First-principles data

compound	case	method	a$_{iso}$(¹⁴N) [MHz]	axial part b of the ¹⁴N hyperfine interaction (A∥ = a$_{iso}$ + 2b) [MHz]	¹⁴N nuclear quadrupole coupling constant [MHz]	EFG asymmetry parameter η	atomic spin population (Voronoi partitioning) [electrons]	s-orbital spin population in the atom's PAW sphere [electrons]
aluminum nitride	Mg–Mg complex (Mg$_\text{Al}$–Mg$_\text{Al}$), charge +1, spin 3/2, about C1 symmetry, nucleus: N with 3 Al at 1.90 to 1.94 Å and 1 Mg at 2.13 Å, 3.46 Å from the atom with the most spin	HSE06	5.23	10.3	5.22	0.00	0.653	0.014